{"formula": "Cl diffusion along the Σ7 (321)[-111] symmetric tilt grain boundary in bcc Mo", "xc": "RPBE", "remark": "the same calculation in r2SCAN missed its lab check", "energy of substitutional Cl relative to the lowest-energy Cl configuration there [eV]": 0.18, "energy of the Cl_Mo–V_Mo pair relative to the most stable Cl state there [eV]": 0.79, "energy of the Cl interstitial/interstitialcy relative to the lowest-energy Cl configuration there [eV]": 0.00}
{"formula": "Cl diffusion along the coincidence interface of Cu(111) with N-terminated wurtzite AlN(000-1)", "case": "commensurate 13:9 interface supercell, rotated 13.9°, AlN strained -2.2%/-2.2%", "xc": "RPBE", "remark": "the same calculation in r2SCAN missed its lab check; an idealized interface; the cell's two interfaces act on each other across the thin layer", "energy of substitutional Cl relative to the lowest-energy Cl configuration there [eV]": 0.13, "energy of the Cl_Cu–V_Cu pair relative to the most stable Cl state there [eV]": 0.11, "energy of the Cl interstitial/interstitialcy relative to the lowest-energy Cl configuration there [eV]": 0.00}